[GGA-PBEsol] Bi5CN4 [I4/m]: mass density = 10.98 g/cm^3
[GGA-PBEsol] Ta6CuP2 [P-62m, no. 189]: mass density = 14.38 g/cm^3, average nearest-neighbor distance ⟨dNN⟩ = 2.563 Å, unit-cell parameter a = 6.790 Å, unit-cell edge length c = 3.502 Å, average Ta-site bond length (first coordination sphere) = 2.836 Å
[HSE06+D3] CS2 [Pnma, no. 62]: mass density = 1.416 g/cm^3, average nearest-neighbor distance ⟨dNN⟩ = 1.542 Å, unit-cell parameter a = 8.963 Å, unit-cell edge length b = 6.869 Å, unit-cell edge length c = 5.802 Å, average S-site bond length (first coordination sphere) = 1.542 Å; vs experiment: CS2 (Cmce): density = 1.554 g/cm³
[r²SCAN] Ti3ZrBi2P2 [P-6m2], P3m1 order with 23% unlike pairs: mass density = 7.570 g/cm^3, average nearest-neighbor distance ⟨dNN⟩ = 2.596 Å
[HSE] Ge2S5 [C2/m, no. 12]: mass density = 2.924 g/cm^3, average nearest-neighbor distance ⟨dNN⟩ = 2.237 Å, unit-cell parameter a = 13.23 Å, unit-cell edge length b = 3.491 Å, unit-cell edge length c = 8.611 Å, lattice parameter β (conventional cell) = 119.3 °
[r²SCAN] TiMoCu4Ag2 [P-4m2, no. 115]: mass density = 8.693 g/cm^3, average nearest-neighbor distance ⟨dNN⟩ = 2.656 Å, unit-cell parameter a = 3.756 Å, unit-cell edge length c = 8.312 Å, average Cu-site bond length (12 nearest neighbors) = 2.753 Å
[HSE] Sr3SiH2 [Cmcm]: mass density = 3.203 g/cm^3, average nearest-neighbor distance ⟨dNN⟩ = 2.570 Å, unit-cell parameter a = 9.390 Å, unit-cell edge length b = 12.47 Å, unit-cell edge length c = 5.189 Å, average Si-site bond length (8 nearest neighbors) = 3.419 Å
[GGA-PBEsol] PuSb [P63/mmc, no. 194]: mass density = 10.12 g/cm^3, average nearest-neighbor distance ⟨dNN⟩ = 3.107 Å, unit-cell parameter a = 4.396 Å, unit-cell edge length c = 7.172 Å, shortest Pu nearest-neighbor distance = 3.107 Å; vs experiment: PuSb (fcc, Fm-3m): density = 9.86 g/cm³